{"formula": "C16H18O3", "sg": "P21", "xc": "r²SCAN+rVV10", "number of 2p electrons per carbon atom in filled states": 2.8, "mean energy of the filled carbon 2p states measured from the valence band edge [eV]": -4.87, "number of 1s electrons per hydrogen atom in filled states": 0.7, "mean energy of the filled hydrogen 1s states measured from the valence band edge [eV]": -5.25, "number of 2p electrons per oxygen atom in filled states": 4.5, "mean energy of the filled oxygen 2p states measured from the valence band edge [eV]": -3.88}
{"formula": "SrAcGaS4", "sg": "P21/m", "xc": "r²SCAN+rVV10", "number of 3p electrons per sulfur atom in filled states": 4.8, "mean energy of the filled sulfur 3p states measured from the valence band edge [eV]": -2.09}
{"formula": "Ag2Au6In", "sg": "C2/m", "xc": "r²SCAN", "number of 4d electrons per silver atom in filled states": 9.8, "occupied Ag 4d band center relative to the Fermi level [eV]": -4.79, "number of 5d electrons per gold atom in filled states": 9.8, "occupied Au 5d band center relative to the Fermi level [eV]": -4.47, "number of 5s electrons per indium atom in filled states": 1.4, "occupied In 5s band center relative to the Fermi level [eV]": -6.24}
{"formula": "lead hexafluorozirconate", "sg": "Fm-3m", "xc": "r²SCAN", "number of 2p electrons per fluorine atom in filled states": 5.6, "mean energy of the filled fluorine 2p states measured from the valence band edge [eV]": -2.48}
{"formula": "RbLiNbF6", "sg": "P-31c", "xc": "r²SCAN", "number of 4p electrons per rubidium atom in filled states": 6.0, "mean energy of the filled rubidium 4p states measured from the valence band edge [eV]": -11.40, "number of 4d electrons per niobium atom in filled states": 2.5, "mean energy of the filled niobium 4d states measured from the valence band edge [eV]": -5.71, "number of 2p electrons per fluorine atom in filled states": 5.6, "mean energy of the filled fluorine 2p states measured from the valence band edge [eV]": -6.53}
{"formula": "C22H20CdN6O10", "sg": "P-1", "xc": "r²SCAN+rVV10", "number of 4d electrons per cadmium atom in filled states": 10, "mean energy of the filled cadmium 4d states measured from the valence band edge [eV]": -6.61, "number of 2p electrons per carbon atom in filled states": 2.6, "mean energy of the filled carbon 2p states measured from the valence band edge [eV]": -5.38, "number of 2p electrons per oxygen atom in filled states": 4.8, "mean energy of the filled oxygen 2p states measured from the valence band edge [eV]": -3.86}
{"formula": "Pb5InBr11", "sg": "C2/m", "xc": "r²SCAN+rVV10", "number of 6s electrons per lead atom in filled states": 2.0, "mean energy of the filled lead 6s states measured from the valence band edge [eV]": -6.57, "number of 6p electrons per lead atom in filled states": 1.4, "number of 5s electrons per indium atom in filled states": 2.0, "mean energy of the filled indium 5s states measured from the valence band edge [eV]": -2.62, "number of 5p electrons per indium atom in filled states": 0.7}
{"formula": "HfZn2Ge", "sg": "P4/mmm", "xc": "r²SCAN", "number of 5d electrons per hafnium atom in filled states": 3.9, "occupied Hf 5d band center relative to the Fermi level [eV]": -2.95, "number of 3d electrons per zinc atom in filled states": 9.9, "occupied Zn 3d band center relative to the Fermi level [eV]": -7.93, "number of 4s electrons per germanium atom in filled states": 1.5, "occupied Ge 4s band center relative to the Fermi level [eV]": -9.60}
{"formula": "Rb3TaH8", "sg": "C2/c", "xc": "r²SCAN", "number of 4p electrons per rubidium atom in filled states": 6.0, "mean energy of the filled rubidium 4p states measured from the valence band edge [eV]": -9.57, "number of 5d electrons per tantalum atom in filled states": 3.8, "mean energy of the filled tantalum 5d states measured from the valence band edge [eV]": -0.54, "number of 1s electrons per hydrogen atom in filled states": 1.3, "mean energy of the filled hydrogen 1s states measured from the valence band edge [eV]": -0.81}
{"formula": "BaSrPtGa", "sg": "R3m", "xc": "r²SCAN+rVV10", "number of 5p electrons per barium atom in filled states": 6.0, "occupied Ba 5p band center relative to the Fermi level [eV]": -14.12, "number of 5d electrons per platinum atom in filled states": 9.2, "occupied Pt 5d band center relative to the Fermi level [eV]": -3.24, "number of 4s electrons per gallium atom in filled states": 1.6, "occupied Ga 4s band center relative to the Fermi level [eV]": -6.28}
{"formula": "Ca3Ce2TiAs6", "sg": "C2/m", "xc": "r²SCAN", "number of 5d electrons per cerium atom in filled states": 2.3, "number of 4f electrons per cerium atom in filled states": 1.0, "mean energy of the filled cerium 4f states measured from the valence band edge [eV]": -0.68, "number of 3d electrons per titanium atom in filled states": 2.6, "mean energy of the filled titanium 3d states measured from the valence band edge [eV]": -1.89, "number of 4s electrons per arsenic atom in filled states": 1.6}
{"formula": "SrPbGeS4", "sg": "P21/m", "xc": "r²SCAN+rVV10", "number of 3p electrons per sulfur atom in filled states": 4.8, "mean energy of the filled sulfur 3p states measured from the valence band edge [eV]": -1.92}